SrCuGe3 (space group Fmm2)
functional: DFT-PBEsol
density of states N(E) averaged over approximately EF ± 0.4 eV: 0.242 states/eV per atom

Ba-Au-Sn compound BaAuSn (space group Imm2), neutral O(i) center, cell size N_atoms = 24
functional: r²SCAN+D3(BJ)
density of states N(E) averaged over approximately EF ± 0.4 eV: 0.280 states/eV per atom